First-principles data

crystal  space group  system  functional  remark  result  experiment
CrNi5Cu2  I4/mmm  -  WC  -  D(E) averaged from about 0.2 eV below to about 0.2 eV above E_F 1.177 states/eV per atom; spin polarization P close to the Fermi level 28.47 %; maximum spin magnetic moment on a single atom 1.375 μ_B  -
CdIn7  Fm-3m  -  r²SCAN  -  heat of formation 0.01 eV/atom  -
Pd6CoIn2  C2/m  on the lattice of Pd6AuIn2  GGA-PBEsol  -  mean nearest-neighbour distance 2.688 Å; average Co-site bond length (14 nearest neighbors) 2.919 Å  -
NbNi2Al8  Immm  -  GGA-PBEsol  doubtful: the average over energy may be far from the value at the Fermi level itself, and can even change the other way  D(E) averaged from about 0.4 eV below to about 0.4 eV above E_F 0.321 states/eV per atom  -
GeBiSbTe4  Cm  -2.4% biaxial strain in the (100) plane  DFT-LDA  doubtful: the gap is so narrow that the bands may be crossed or inverted  calculated bandgap 0.10 eV  unstrained GeBiSbTe4 (trigonal, R-3m): band gap 0.2 eV
V6C3B  R3  -  PET-OMAD-S (machine-learned potential)  -  volume per atom 10.2 A^3/atom  -
LaGe (lanthanum monogermanide)  Cmcm  -  DFT-LDA  -  volume per atom 25.3 A^3/atom  -
V6SnPb  Pm-3  on the lattice of V6AlSn  HSE  doubtful: the cells may be in different spin or electronic states, so their differences needn't come from the stated change  D(E) averaged from about 0.2 eV below to about 0.2 eV above E_F 0.753 states/eV per atom; shear modulus (VRH average) 37.69 GPa; E_Hill 107.3 GPa; stiffness matrix element C11 430.9 GPa; stiffness matrix element C12 137.6 GPa; stiffness matrix element C44 7.55 GPa  -
TiSnPtTe6  Cm  -  MGGAC  -  calculated bandgap 0.32 eV  -
V4CrS4  I4/m  -  PET-OMat-S (machine-learned potential)  -  lowest zone-center optical phonon frequency (negative if imaginary) 156.5 cm^-1  -
Hf3Zr3GeSi2  P-62m  +1% biaxial strain in the (11-20) plane  r²SCAN+SOC  -  calculated bandgap 0.00 eV  -
PbPd6Bi  P4/mmm  -  HSE  doubtful: the k-mesh, or the interpolation on it, may be too coarse  D(E) averaged from about 0.2 eV below to about 0.2 eV above E_F 0.253 states/eV per atom  -
NbRu4Al  F-43m  -  GGA-PBEsol  without LO-TO splitting  highest-frequency Γ mode without LO–TO splitting 355 cm^-1  -
Cs2NaGaBr6  Fm-3m  on the lattice of Cs2NaInBr6  BEEF-vdW  -  calculated E_g^dir 1.327 eV  -
BC2V6  R-3  -1% biaxial strain in the (0001) plane  DFT-LDA  -  calculated bandgap 0.00 eV  -
Zr6C2O  P42/mnm  -  CHGNet 0.3.0 (machine-learned potential)  -  volume per atom 16.9 A^3/atom  -
Sc3InAlN5  R3m  -  GGA-PBEsol  -  CBM effective mass 0.45 m_e  -
NbZrPt2S8  C2/m  -  rev-vdW-DF2  -  calculated bandgap 0.00 eV  -
BaLaO6I  P312  -  GGA-PBEsol  -  CBM effective mass 0.63 m_e  -
ScWO4  Cmmm  -  r²SCAN-L  -  D(E) averaged from about 0.2 eV below to about 0.2 eV above E_F 0.308 states/eV per atom  -
ZrAgSn  P-62m  on the lattice of ZrAgAl  r²SCAN  -  bulk modulus K 184 GPa  -
La3YLu2O9  P3m1  +1.5% uniaxial strain along [0001], other dimensions held  HSE  -  mean nearest-neighbour distance 2.329 Å; shortest center-to-vertex distance in the Lu coordination polyhedron 2.191 Å; distance from lutetium to the furthest atom in its first coordination sphere 2.232 Å  -
GaBiV2O8  P-1  -  r²SCAN  doubtful  hole effective mass (harmonic mean over directions) 1.663 m_e  -
ZnCl2 (zinc chloride)  -  2D sheet, -0.75% biaxial strain in its plane  GGA-PBEsol  -  lowest zone-center optical phonon frequency (negative if imaginary) 126.0 cm^-1  -
Co7Sn  Fm-3m  +1.6% uniaxial strain along [110]  LAK  -  D(E) averaged from about 0.2 eV below to about 0.2 eV above E_F 0.729 states/eV per atom; spin polarization P close to the Fermi level -60.64 %; maximum spin magnetic moment on a single atom 1.979 μ_B  -
PdNi5  C2/m  spins ferromagnetic  r²SCAN  doubtful: it includes the strain energy of another functional's geometry  heat of formation 0.04 eV/atom  -
MnBr2 (manganese(II) bromide)  P4/nbm  -  HSE  doubtful: differences from other cells or methods may come from unequal k-meshes, smearings or other settings  maximum spin magnetic moment on a single atom 4.727 μ_B  MnBr2 (trigonal, P-3m1): ordered moment 5 μB (for Mn, 1.35 K)
H4GeNCl3  R3  -  SevenNet-0+D3(BJ) (machine-learned potential)  -  heat of formation -0.83 eV/atom  -
double perovskite Cs2AgAsCl6  -  on the lattice of Cs2AgSbCl6  HSE  -  calculated bandgap 2.22 eV  -
Sb4Te2S  R-3m  -  r²SCAN+D3(BJ)  -  lattice parameter a 4.192 Å; lattice constant c 41.87 Å; ρ_calc 6.054 g/cm3; mean nearest-neighbour distance 2.924 Å  -
Sb4Ta2O11  P-1  +1.5% biaxial strain in the (001) plane  MACE-MPA-0+D3(BJ) (machine-learned potential)  -  strain energy per atom 3.595 meV atom⁻¹; average in-plane stress (tensile positive) 2.417 GPa  -
Ir2Ni  Cmmm  -  HSE  -  calculated bandgap 0.00 eV  -